Simulation summary

DFT (r2SCAN) run on TaNSe (P21/c), +1.6% uniaxial strain along [010] finished: volume = 14.7 Å³/atom
DFT-PBEsol run on Ta5TiC3Si3 (#8), -1.5% biaxial strain in the (001) plane finished: calculated band gap = 0.00 eV
PBE+D3(BJ) run on MoSeTe (#11), -0.8% biaxial strain in the (001) plane finished: lattice constant a = 6.239 Å, lattice constant b = 3.258 Å, lattice constant c = 13.30 Å, density = 7.530 g/cm³, mean distance to the nearest neighbour = 2.601 Å, shortest distance from Mo to its first shell of neighbours = 2.495 Å
DFT (r2SCAN) run on Ru2Al3 (I4/mmm) finished: density of states within about 0.2 eV of the Fermi level = 0.240 states/eV per atom
DFT-PBE run on PdNi (#166) finished: volume = 13.4 Å³/atom
DFT-PBEsol run on spinel CuCo2S4, at 2.5 GPa (remark: without LO-TO splitting) finished: highest zone-center phonon frequency = 426 cm-1
DFT (r2SCAN) run on Mg4As2Se (#187) finished: lattice constant a = 4.498 Å, lattice constant c = 10.84 Å, density = 2.851 g/cm³, mean distance to the nearest neighbour = 2.534 Å
DFT-PBE run on TiMo (#65), -0.5% uniaxial strain along [010] (remark: without LO-TO splitting) finished: highest zone-center phonon frequency = 230 cm-1
DFT-PBEsol run on Cd2Zn6S7Se (Cm), +0.75% biaxial strain in the (010) plane finished: volume = 21.1 Å³/atom
DFT-PBEsol run on AgIn3As2Se2 (P-4m2) finished: density = 5.673 g/cm³, mean distance to the nearest neighbour = 2.618 Å, lattice constant a = 4.278 Å, lattice constant c = 12.15 Å, mean distance from the Ag site to its 4 nearest neighbours = 2.604 Å
SevenNet-0 (machine-learned potential) run on ordered MgS0.5Se0.5 (#160) finished: bulk modulus = 49 GPa
SevenNet-l3i5+D3(BJ) (machine-learned potential) run on Li6NBr3 (#12) finished: formation energy = -1.22 eV/atom